{"compound": "gas-phase dissociation SiH(NEt2) → Si(NEt2) + H", "method": "PBE0-D3(BJ)//ωB97X-D3(BJ)", "remark": "not checked against measurements", "bond dissociation energy at 0 K [eV]": 3.05}
{"compound": "amorphous indium gallium zinc oxide with an atomic ratio of In:Ga:Zn = 4:2:3", "system": "O atom (bonded to 2 In and 2 Zn; 2.98 Å from the defect) at interstitial H (charge +1; as a hydroxyl; nearest metals Zn at 2.3 Å, In at 2.4 Å, Ga at 2.5 Å, Zn at 2.7 Å and In at 3.0 Å)", "method": "r²SCAN", "remark": "not checked against measurements; a learned potential made the glass; includes a lasting rearrangement of the glass; without the cell's charged background, about 0.2 eV higher per unit of positive charge; with the core hole its sign may differ", "initial-state O 1s binding energy relative to the average for oxygen in the defect-free film [eV]": -0.06, "change in the atom's initial-state O 1s binding energy on introducing the defect [eV]": -0.24}